Simulation summary

Cd2Al4Se7S [R3m, #160]; PET-MAD-S 1.6 (machine-learned potential); energy of formation -0.95 eV/atom
ScPb2NbO6 [Amm2, #38]; DFT (PBE); energy of formation -2.32 eV/atom
Na4Ag4Se2TeS [I4mm, #107]; DFT (PBE) (remark: doubtful: it includes the strain energy of another functional's geometry); energy of formation -0.55 eV/atom
LiI [P63mc]; PBE+D3(BJ); energy of formation -1.50 eV/atom; vs experiment: LiI (cubic, Fm-3m): formation enthalpy = -271 kJ/mol